Computed values

With r2SCAN+rVV10 shifted to the HSE06 gap, we obtain for HgC12N6H8Cl2 (#2) a refractive index at 589 nm at 28° to the c axis of 1.73, a refractive index n for 589 nm light polarised nearly perpendicular to (010) of 1.97 and a refractive index n at 23° from [100] (λ = 589 nm) of 2.27.